Calculated properties

Compound	Case	Method	Remark	Average atoms-in-molecules (AIM) charge per cation in cation layer 1 [e]	Average atoms-in-molecules (AIM) charge per cation in cation layer 2 [e]	Average atoms-in-molecules (AIM) charge per cation in cation layer 3 [e]	Average atoms-in-molecules (AIM) charge per cation in cation layer 4 [e]	Average atoms-in-molecules (AIM) charge per cation in cation layer 5 [e]	Average atoms-in-molecules (AIM) charge per cation in cation layer 6 [e]
shorted capacitor of wurtzite Al0.67Sc0.33N (0001) on Ti-ended TiN(111) and under Al(111)	8 cation planes thick, ordered alloy with zigzag chains of the rarer cation, rock-salt TiN and fcc Al strained to fit the film, abrupt single-domain model, polarized away from the top interface, planes counted from the interface that the polarization points away from	r2SCAN+rVV10	not checked against measurements; the bottom electrode is strained by up to 5.6%; an electrode reconstructed	2.22	2.23	2.22	2.23	2.23	2.23
polar Pca2_1 ZrO2(001) slab between the O faces of two RuO2(100) electrodes shorted together	8 cation planes thick, rutile RuO2 strained to fit the film, abrupt single-domain model, polarization counted from cubic fluorite, polarity named as it started, planes counted from the interface that the polarization points away from	r2SCAN+rVV10	not checked against measurements; the film's middle turned into the tetragonal phase; an electrode reconstructed	2.66	2.68	2.68	2.68	2.68	2.68
a shorted capacitor of polar (Pca21) Hf0.5Zr0.5O2 (111) between Mo-ended MoN(0001) electrodes	6 cation planes thick, ordered alloy, NiAs-type MoN strained to fit the film, abrupt single-domain model, polarization counted from cubic fluorite, planes counted from the interface that the polarization points away from	r2SCAN+rVV10	not checked against measurements; the electrode is strained by up to 5.4%	2.50	2.67	2.67	2.67	2.67	2.39
slab of Pca2_1 ZrO2(001) in contact on both sides with the Ni face of short-circuited NiSi2(001) electrodes	8 cation planes thick, fluorite-type NiSi2 strained to fit the film, abrupt single-domain model, polarization counted from cubic fluorite, planes counted from the interface that the polarization points away from	r2SCAN+rVV10	not checked against measurements; the electrode is strained by up to 5.8%	2.62	2.68	2.68	2.68	2.68	2.69
short-circuited Ir(110)/Hf0.5Zr0.5O2(001)/Ir(110) capacitor with a polar Pca2_1 film	8 cation planes thick, ordered alloy, fcc Ir strained to fit the film, abrupt single-domain model, polarization counted from cubic fluorite, polarized from bottom to top, with one O moved from the film's outermost layer into the electrode at the bottom interface, one per 79 Å², neutral cell, planes counted from the interface that the polarization points away from	r2SCAN+rVV10	not checked against measurements	2.57	2.67	2.67	2.67	2.67	2.67
polar Pca2_1 HfO2(001) slab between the Mo faces of two MoN(0001) electrodes shorted together	8-cation-plane slab, MoN of NiAs type strained in plane to fit the ferroelectric, abrupt interfaces, no domain walls, P taken relative to the cubic CaF2-type phase, planes counted from the interface where P points into the film	r2SCAN+rVV10	not checked against measurements; the electrode is strained by up to 5.7%	2.40	2.65	2.65	2.65	2.65	2.66
wurtzite Al0.67Sc0.33N(0001) thin-film capacitor with its top and bottom Ir(111) electrodes shorted together	abrupt-interface single-domain slab with 8 cation planes, minority cations forming ordered zigzag chains, film lattice imposed in plane on fcc Ir, polarization directed toward higher plane numbers	r2SCAN+rVV10	not checked against measurements	2.21	2.23	2.23	2.23	2.23	2.23
wurtzite Al0.67Sc0.33N(0001) thin-film capacitor with its top and bottom Pt(111) electrodes shorted together	abrupt-interface single-domain slab with 8 cation planes, minority cations forming ordered zigzag chains, film lattice imposed in plane on fcc Pt, polarization directed toward higher plane numbers	r2SCAN+rVV10	not checked against measurements	2.23	2.23	2.22	2.23	2.23	2.23